Simulation summary

compound & space group & system & functional & remark & net spin moment of the cell [μB] & largest spin moment on one atom [μB] \\
\hline
TlGeSbBr6 & P312 & neutral Cu interstitial, 27-atom cell & DFT (PBEsol) & doubtful: the moment doesn't fit the electron count, so bands are partly filled on this k-mesh & 0.500 & 0.053 \\
Ca3SnF2 & Cmcm & neutral F vacancy, 24-atom cell & DFT-LDA & - & 1 & 0.224 \\
barium nickelate (BaNiO3) & No. 186 & Au_Ni, substitution level 1/6 & r2SCAN0 & - & 1 & 1.295 \\
strontium manganese nitride Sr$_{3}$MnN$_{3}$ & No. 63 & substitutional Pt on the Mn site, substituted fraction x = 1/4 & HSE06 hybrid DFT & - & 1 & 1.803 \\